Computed values

| formula | symmetry | case | method | remark | result |
|---|---|---|---|---|---|
| MoPt5Cu4 | P4/mmm | - | HISS | - | density of states N(E) averaged over approximately E_F ± 0.4 eV 0.429 states/eV per atom |
| Ti3Co | Cmcm | Pd_Co center, 1 out of 6 | DFT (LDA) | - | density of states N(E) averaged over approximately E_F ± 0.4 eV 1.307 states/eV per atom |
| GdMn4Cu3O12 | Im-3 | - | DFT (r2SCAN) | - | density of states N(E) averaged over approximately E_F ± 0.4 eV 0.189 states/eV per atom; spin polarization near E_F 20.56 %; maximum site-projected spin moment 6.965 μ_B |
| BaMoO3 | P63/mmc | Bi substituting for Mo, 1 in 8 | DFT (PBEsol) | - | density of states N(E) averaged over approximately E_F ± 0.4 eV 0.362 states/eV per atom |
| orthorhombic SrCuO2 | - | N_O center (3-fold site), 1 out of 16 | hybrid DFT (HSE06) | - | density of states N(E) averaged over approximately E_F ± 0.4 eV 0.122 states/eV per atom |
| SrAu6Ga4 | P-6m2 | - | DFT (PBEsol) | - | density of states N(E) averaged over approximately E_F ± 0.4 eV 0.336 states/eV per atom |
| Sr4SbP2 | I-42d | Ge substituting for Sb, 1 in 4 | DFT (r2SCAN) | - | density of states N(E) averaged over approximately E_F ± 0.4 eV 0.699 states/eV per atom |
| Ba3Sr3La2In8 | I4/mmm | - | MS1 | - | density of states N(E) averaged over approximately E_F ± 0.4 eV 0.637 states/eV per atom |
| Ir7In | Fm-3m | - | SG4 | - | density of states N(E) averaged over approximately E_F ± 0.4 eV 0.822 states/eV per atom |
| W3Ag | Pm-3m | neutral Ag-on-W antisite, 32-atom cell | hybrid DFT (HSE06) | - | density of states N(E) averaged over approximately E_F ± 0.4 eV 0.445 states/eV per atom |
| Zr5Te4 | I4/m | - | r2SCAN-L | - | density of states N(E) averaged over approximately E_F ± 0.4 eV 0.679 states/eV per atom |
| Hf4CN2 | I-4m2 | - | DFT (r2SCAN) | - | density of states N(E) averaged over approximately E_F ± 0.4 eV 0.467 states/eV per atom |
| RhPdO2 | R-3m | neutral O vacancy, 28-atom cell | DFT (PBEsol) | - | density of states N(E) averaged over approximately E_F ± 0.4 eV 0.354 states/eV per atom |
| Pt3CuAl2 | P4/mmm | neutral Cu vacancy, 24-atom cell | DFT (PBEsol) | - | density of states N(E) averaged over approximately E_F ± 0.4 eV 0.308 states/eV per atom |
| PdAu | C2/m | neutral V_Au center, supercell of 36 atoms | hybrid DFT (HSE06) | - | density of states N(E) averaged over approximately E_F ± 0.4 eV 0.536 states/eV per atom |
| ScPdNiGa | F-43m | Hf substituting for Sc, 1 in 8 | DFT (PBEsol) | - | density of states N(E) averaged over approximately E_F ± 0.4 eV 0.586 states/eV per atom |
| Hf2Ta5NbC6 | R3m | middle dopant–dopant configuration | hybrid DFT (HSE06) | - | density of states N(E) averaged over approximately E_F ± 0.4 eV 0.326 states/eV per atom |
| Y3Mn2Ge7 | P2/m | - | DFT (r2SCAN) | - | density of states N(E) averaged over approximately E_F ± 0.4 eV 0.544 states/eV per atom |
| Au4CuInSn6 | R3 | Pt_Au center (site 1 of 4), 1 out of 8 | SOGGA11 | - | density of states N(E) averaged over approximately E_F ± 0.4 eV 0.379 states/eV per atom |
| CoCuAl | P3m1 | - | BLYP | - | density of states N(E) averaged over approximately E_F ± 0.4 eV 0.812 states/eV per atom; spin polarization near E_F -41.04 %; maximum site-projected spin moment 1.029 μ_B |
| RuO2 | Pa-3 | Cr_Ru center, 1 out of 8 | PBEsol+SOC | doubtful: the run may have ended in a false, metastable or unconverged electronic or spin state | density of states N(E) averaged over approximately E_F ± 0.4 eV 0.663 states/eV per atom; cell spin magnetic moment 0.018 μ_B; maximum site-projected spin moment 0.056 μ_B; maximum absolute m_orb over all atomic sites 0.005 μ_B |
| ZrIr2Pd | P4/mmm | W_Zr center, 1 out of 8 | TM | - | density of states N(E) averaged over approximately E_F ± 0.4 eV 0.661 states/eV per atom |
| Pd6AuSb2 | C2/m | - | DFT (r2SCAN) | - | density of states N(E) averaged over approximately E_F ± 0.4 eV 0.426 states/eV per atom |
| MgY3Sc3Se8 | R-3m | neutral V_Y center, supercell of 30 atoms | DFT (LDA) | - | density of states N(E) averaged over approximately E_F ± 0.4 eV 0.285 states/eV per atom |